First-principles data

According to HISS, Ga$_6$Sb$_3$Se$_2$S [C2/m, No. 12] (remark: doubtful: the cell and its end members may not have kept one structure) has a ΔH$_{mix}$ relative to Ga$_2$SbSe (R$\bar{3}$m) and Ga$_2$SbS (R$\bar{3}$m) of 1.027 meV atom⁻¹.